| Crystal | Space group | Case | lab value | Theory | Remark | Calculated E$_{g}$ [eV] |
|---|---|---|---|---|---|---|
| purple plague (AuAl2) | Fm-3m | +2.4% biaxial strain in the (001) plane | unstrained AuAl2 (Fm-3m): band gap 0 eV (a metal, no gap) | MN12-SX | - | 0.00 |
| Mg2CuInS4 | I-42m | - | - | vdW-DF | - | 1.09 |
| ordered Ga$_{0.625}$In$_{0.375}$N | P3m1, trigonal | - | - | DFT (r2SCAN) | - | 0.69 |
| TiMo2TaSi4 | Pmm2 | -3% uniaxial strain along [010] | - | hybrid DFT (HSE06) | - | 0.00 |
| GaAlAsSb | Pmm2 | -1% biaxial strain in the (001) plane | - | DFT (PBEsol) | doubtful: the gap is so narrow that the bands may be crossed or inverted | 0.09 |
| K$_{2}$YBiS$_{4}$ | P2/m, monoclinic | - | - | GW (G₀W₀@r²SCAN) | - | 3.27 |
| CaAg$_{2}$S$_{2}$ | I4$_{1}$/amd, tetragonal | with the lattice vectors of SrAg$_{2}$S$_{2}$ | - | MS-PBEl | - | 2.28 |
| In$_{5}$B$_{2}$Sb$_{3}$As$_{4}$ | R3m, rhombohedral | - | - | OFR2 | - | 0.00 |
| Sc2HfN3 | P-3m1 | - | - | hybrid DFT (HSE06) | - | 0.00 |
| Ca$_{4}$SeSF$_{4}$ | C2/m, monoclinic | - | - | GW (G₀W₀@HSE06) | - | 5.48 |
| VAsP | C2/m, monoclinic | with the lattice vectors of NbAsP | - | DFT (PBEsol) | - | 0.00 |
| Cd$_{3}$Se$_{2}$Te | C2, monoclinic | with the lattice vectors of Hg$_{3}$Se$_{2}$Te | - | M11-L | - | 1.08 |
| BaRh$_{2}$Ge$_{2}$ | I4/mmm, tetragonal | - | - | hybrid DFT (HSE06) | - | 0.00 |
| PbTi$_{2}$SnO$_{6}$ | Amm2, orthorhombic | biaxial ε$_{∥}$ = +1.2%, (001) plane | - | DD-PBE0 | - | 2.48 |
| RbScS2 | P63/mmc | on the lattice of CsScS2 | - | DFT (PBEsol) | - | 1.65 |
| rock-salt cadmium selenide | - | +2% biaxial (001) strain at constant perpendicular cell length | unstrained CdSe (hexagonal): band gap 1.75 eV (A valence band) | r²SCAN+D3(BJ) | - | 0.00 |
| In2Al3As2Sb3 | Imm2 | on the lattice of In2Ga3As2Sb3 | - | hybrid DFT (HSE06) | - | 1.23 |
| Sc$_{2}$PN | P4/mmm, tetragonal | - | - | MS-PBEl | - | 0.00 |
| AgAlSiS$_{4}$ | I$\bar{4}$, tetragonal | - | - | DFT (PBEsol) | - | 2.76 |
| Zr$_{2}$VMo$_{2}$ | R$\bar{3}$m, rhombohedral | - | - | HISS | - | 0.00 |
| ordered In$_{0.25}$Ga$_{0.25}$Al$_{0.5}$Sb$_{0.75}$As$_{0.25}$ | Cm, monoclinic | - | - | hybrid DFT (HSE06) | - | 1.19 |
| Ba5SrSe2Te4 | C2/m | - | - | hybrid DFT (HSE06) | - | 2.43 |
| Pd9AlIn2 | Immm | - | - | r²SCAN+SOC | - | 0.00 |
| Hf2S3Se | P-3m1 | - | - | r²SCAN+D3(BJ) | - | 1.06 |
| ordered In$_{0.25}$Ga$_{0.75}$As$_{0.25}$Sb$_{0.75}$ | R3m, rhombohedral | -4.5% biaxial (0001) strain at constant perpendicular cell length | - | DFT (PBEsol) | - | 0.00 |
| Cs$_{4}$ZnSb$_{2}$ | R$\bar{3}$m, rhombohedral | - | - | DD-RSH-CAM | - | 1.85 |
| Sc$_{3}$GaO | Pm$\bar{3}$m, cubic | - | - | LAK | - | 0.00 |
| BaAgAuF6 | C2, monoclinic | +2.25% shear strain between [001] and [010] | - | DFT (PBEsol) | - | 0.44 |
| ScTi$_{2}$Si$_{2}$ | P4/mbm, tetragonal | - | - | HSE12s | - | 0.00 |
| ordered In$_{0.5}$Al$_{0.5}$P$_{0.5}$As$_{0.5}$ | Pmm2, orthorhombic | +1.5% [001] uniaxial strain | - | DFT (LDA) | - | 0.83 |
| Y$_{4}$AgAl$_{3}$ | I4/mmm, tetragonal | - | - | DFT (r2SCAN) | - | 0.00 |
| ilmenite-type zinc metasilicate | R$\bar{3}$, rhombohedral | uniaxial ε_[1$\bar{1}$00] = -2.25%, ε$_{⊥}$ = 0 | - | GLLB-SC | - | 6.68 |